Calculated properties

crystal & space group & case & method & remark & result \\
\hline
alpha-cristobalite SiO$_{2}$ (101) surface, single silanol coverage 4.9 /nm² & - & reaction O-BCl2* + H2O → O-BCl(OH)* + HCl (co-reactant's ligand exchange; following O-H* + BCl3 → O-BCl2* + HCl; the grafted B is bonded to one O of the surface), 1.63 nm² cell & transition-state theory on rev-vdW-DF2//r2SCAN+rVV10 & r2SCAN+rVV10 missed its lab check on barriers & log10 of the reaction rate per free site in s⁻¹ from the gas at 1 Torr and 300 °C 4.8; log10 of the reaction rate per free site in s⁻¹ from the gas at 1 Torr and 400 °C 4.2; log10 of the rate constant in s⁻¹ from the adsorbed state at 100 °C 8.6; log10 of the rate constant in s⁻¹ from the adsorbed state at 200 °C 9.4; log10 of the rate constant in s⁻¹ from the adsorbed state at 300 °C 9.9; log10 of the rate constant in s⁻¹ from the adsorbed state at 400 °C 10.2 \\
zinc-blende-structured Ga$_{0.75}$Sc$_{0.25}$N with 2.08 compensating cation vacancies per 100 cation sites and 2.08 compensating N vacancies per 100 N sites & - & stress-free, one quasi-random Ga35Sc12N47 cell & r2SCAN+rVV10 & - & average QTAIM atomic charge of Ga 1.62 e; average QTAIM atomic charge of Sc 1.88 e; average QTAIM atomic charge of N -1.68 e \\
c-elemental silicon & - & (Ge$_{Si}$–Si$_{i}$) defect complex, charge -1, spin 1/2, about Cs symmetry, nucleus: Si with 4 Si at 2.35 to 2.36 Å, 4.33 Å from the atom with the most spin, mean of 2 alike & DD-PBE0 on HSE06 geometries & probably depends on the cell's size; sensitive to the k-mesh & Voronoi atomic spin population ρ 0.025 electrons \\
CH$_{3}$CH$_{2}$CH$_{2}$CH$_{2}$* on γ-TiAl(110) with Al termination & - & - & rev-vdW-DF2 & this method missed its lab check & formation energy w.r.t. CH$_{4}$(g) + H$_{2}$(g) 2.39 eV \\
gas-phase reaction GeH3F → GeH2 + HF & - & - & CCSD(T)//PBE0-D3(BJ) & not checked against measurements & reaction enthalpy at 298 K 193.8 kJ mol⁻¹ \\
two-atom system of uncharged Ge and Ir in free space & - & lowest electronic state found, relative to the separate atoms & scalar-relativistic LDA & not checked against measurements; lacks spin-orbit coupling, which matters here & V(r = 1.6 Å) 4.068 eV; V(r = 1.8 Å) -3.240 eV; V(r = 2 Å) -5.875 eV \\
carbon dangling bond with three silicon back bonds near the interface between SiO$_{2}$ and the polar surfaces of 4H-SiC & - & 0.8 Å into the 4H-SiC from interface 2, the C face, (000-1), of 4H-SiC against SiO2, total charge 0, reaction: C• + H2 → C-H + H & HSE & one path at one site in one model; the products have a lower arrangement; this method missed its lab check & E$_{FS}$ relative to neutral DB + H$_{2}$(g) 0.53 eV \\
the gas-phase reaction B(NMe2)(OiPr)2 → B(OiPr)2 + NMe2 & - & - & CCSD(T)//PBE0-D3(BJ) & not checked against measurements & BDE_298 475.7 kJ mol⁻¹ \\
ditantalum silicide (Ta$_{2}$Si) & I4/mcm, No. 140 & silicon-on-tantalum-site plus tantalum monovacancy pair & RPBE & the same calculation in r2SCAN missed its lab check on diffusion in compounds; a lower path may exist & migration barrier in the basal plane 3.54 eV; activation energy for diffusion in the basal plane (formation + migration), stoichiometric crystal at 300 °C 7.70 eV; basal-plane migration barrier relative to the lowest metastable state on the path 2.97 eV; activation energy for migration along [001] 3.18 eV; Q∥c (formation plus migration), stoichiometric crystal at 300 °C 7.34 eV; migration barrier along the c axis relative to the lowest metastable state on the path 2.75 eV \\
chlorine transfer from adsorbed TaCl$_{5}$ to the N-terminated ε-TaN(10$\bar{1}$1) surface to form adsorbed TaCl$_{4}$ & - & - & r2SCAN+rVV10//rev-vdW-DF2 & this method puts whole depositions too far uphill & reaction energy relative to isolated adsorbed species, without coadsorbate interactions -1.93 eV \\
CH$_{3}$I adsorbed on the Si-terminated C54 TiSi$_{2}$(111) surface & - & - & detailed balance with unit sticking on rev-vdW-DF2 & this method missed its lab check on binding energies & log10(k$_{des}$/s⁻¹) at 200 °C 9.8; log10(k$_{des}$/s⁻¹) at 300 °C 10.6; log10(k$_{des}$/s⁻¹) at 400 °C 11.2 \\
3C-SiC & F-43m & Br on C's site, charge +3, no free-carrier scattering, 1e20 defects/cm³ & r2SCAN + T-matrix and Boltzmann transport & this method missed its lab check on dopants that give free carriers; the defect's scattering is probably a little low & average inverse phonon lifetime due to defects at 2 THz 0.61 ns⁻¹; average inverse phonon lifetime due to defects at 3 THz 5.0 ns⁻¹; average inverse phonon lifetime due to defects at 4 THz 47 ns⁻¹; average inverse phonon lifetime due to defects at 6 THz 190 ns⁻¹; average inverse phonon lifetime due to defects at 8 THz 120 ns⁻¹; average inverse phonon lifetime due to defects at 12 THz 110 ns⁻¹ \\